DFT results

Task: estimate the r2SCAN meta-GGA result for a neutral vacant nitrogen site (Va_N) (next to 2 Al, 3 In and 1 Sc) in Sc₃In₃AlN₇ [Cm] (28-atom supercell, elemental reference states) (remark: doubtful: it includes the strain energy of another functional's geometry).
Answer: formation enthalpy 3.0 eV

Task: estimate the DFT (PBE) result for a neutral Zn vacancy in MgZnO2 [Cmmm] (32-atom cell, from the pure elements).
Answer: formation enthalpy 5.7 eV